DFT results

| Formula | System | Functional | Remark | Core-level Si 2p binding-energy shift (relative to the mean line inside the Si without the defect) [eV] |
|---|---|---|---|---|
| (001)Si/SiO2 structure (model no. 2) | Si atom (bonded to 1 O at 1.65 Å and 3 Si at 2.31 to 2.38 Å; 1.7 Å from the defect's centre; 1.2 Å into the Si from the interface) at an O vacancy with added H (charge -1; 1.1 Å into the Si from the interface) in a stack | HSE06 ΔSCF | atoms' shifts narrowly missed their lab check; one small model of the interface; the passivant doesn't stay bonded at the defect; the frozen core made Si's shifts 12% too large in test molecules | 0.46 |